When GeGa₂Te₄ in R3m, #160 (-0.8% (0001) biaxial strain) is calculated with rev-vdW-DF2, the perpendicular strain ε_⊥ along the (0001) normal is 0.782 %. We ran DFT-PBE on Zr₁₀Al₃Sb₃ in P6̄2m, #189 (-2.4% (0001) biaxial strain) and found that its perpendicular strain ε_⊥ along the (0001) normal is 1.214 %. We ran DFT-PBEsol on GdZnTl in P63/mmc (+1.6% biaxial strain in the (0001) plane) and found that its perpendicular strain ε_⊥ along the (0001) normal is -1.609 %. We ran DFT-PBE on ZrN in P6₃/mmc, #194 (-1% (0001) biaxial strain) and found that its perpendicular strain ε_⊥ along the (0001) normal is 0.477 %. When Zr₅Sn₃Se in P6₃/mcm, #193 (+1.6% (0001) biaxial strain) is calculated with DFT-PBEsol, the perpendicular strain ε_⊥ along the (0001) normal is -0.900 %. When SnGeBi2Te5 in R3m (-1.2% biaxial strain in the (0001) plane) is calculated with rev-vdW-DF2, the perpendicular strain ε_⊥ along the (0001) normal is 1.096 %. When LiAuF6 in R-3 (+0.8% biaxial strain in the (0001) plane) is calculated with DFT-PBEsol, the perpendicular strain ε_⊥ along the (0001) normal is -0.553 %. When HfZrMo₂N₄ in P6̄m2, #187 (-1% (0001) biaxial strain) is calculated with DFT-PBE, the perpendicular strain ε_⊥ along the (0001) normal is 0.573 %. When Sr₃CdIrO₆ in R3̄c, #167 (+0.8% (0001) biaxial strain) is calculated with DFT (LDA), the perpendicular strain ε_⊥ along the (0001) normal is -0.540 %. We ran DFT-PBEsol on Ir₅B₄ in P6₃/mmc, #194 (+2% (0001) biaxial strain) and found that its perpendicular strain ε_⊥ along the (0001) normal is -3.002 %. We ran DFT-r2SCAN on CaGa₂ in P6₃/mmc, #194 (-1% (0001) biaxial strain) and found that its perpendicular strain ε_⊥ along the (0001) normal is 0.849 %. We ran DFT-PBE on IrRh2Co9 in P-62m (+0.75% biaxial strain in the (0001) plane) and found that its perpendicular strain ε_⊥ along the (0001) normal is -0.449 %. We ran PBE+D3(BJ) on MoNbSe4 in P-6m2 (+0.8% biaxial strain in the (0001) plane) and found that its perpendicular strain ε_⊥ along the (0001) normal is -0.335 %. We ran DFT-PBEsol on WP in P6̄m2, #187 (-3% (0001) biaxial strain) and found that its perpendicular strain ε_⊥ along the (0001) normal is 2.220 %. We ran DFT-r2SCAN on MgCdSnGeO₆ in R3, #146 (-1.5% (0001) biaxial strain) and found that its perpendicular strain ε_⊥ along the (0001) normal is 1.239 %. We ran DFT-PBE on Hg₂AsF in P6̄m2, #187 (-0.75% (0001) biaxial strain) and found that its perpendicular strain ε_⊥ along the (0001) normal is 0.336 %.